{"formula": "Ba2ZnSb2", "sg": "Ibam", "xc": "phonons at Γ and the response to a field (r2SCAN)", "zero-frequency dielectric constant ε(0) given to AMSET": 19.2, "effective energy of the polar optical phonons [meV]": 17}
{"formula": "n = 2 Ruddlesden–Popper Ti2Sr3O7", "xc": "r2SCAN, of the electrons alone, at long wavelengths", "Δn": 0.044, "refractive index": 2.214}